Task: estimate the r2SCAN meta-GGA result for RhAl₆Si₂ (P-62m, no. 189).
Answer: D(EF) 0.17 per eV per atom

Q: What does r2SCAN meta-GGA give for V₂Cr₄C₃P₃ (C2/c, no. 15)?
A: The D(EF) is 0.50 per eV per atom.

Q: What does r2SCAN meta-GGA give for NbPdAl (I4mm, no. 107)?
A: The D(EF) is 0.33 per eV per atom.

Q: What does r2SCAN meta-GGA give for Mg2Pt3Ge2 (R3m)?
A: The D(EF) is 0.61 per eV per atom.

Task: estimate the r2SCAN meta-GGA result for Y₄Mg₃Mn₂ (P2/m, no. 10).
Answer: D(EF) 0.82 per eV per atom

Task: estimate the r2SCAN+rVV10 result for Ba4BiTe3 (Pm-3m).
Answer: D(EF) 0.39 per eV per atom

Q: What does r2SCAN meta-GGA give for LaZn₉Al₂ (I4₁/amd, no. 141)?
A: The D(EF) is 0.21 per eV per atom.

Q: What does r2SCAN meta-GGA give for CuAl (Pmma, no. 51)?
A: The D(EF) is 0.17 per eV per atom.

Q: What does r2SCAN meta-GGA give for Ni₈SiB₂ (C2/m, no. 12)?
A: The D(EF) is 0.56 per eV per atom.

Task: estimate the r2SCAN meta-GGA result for Sr8Mg2Ag (C2/m).
Answer: D(EF) 1.19 per eV per atom

Task: estimate the r2SCAN meta-GGA result for K₃Nb₈O₂₁ (P6₃/mcm, no. 193).
Answer: D(EF) 0.18 per eV per atom

Q: What does r2SCAN meta-GGA give for YPtCuAl₂ (I4mm, no. 107)?
A: The D(EF) is 0.53 per eV per atom.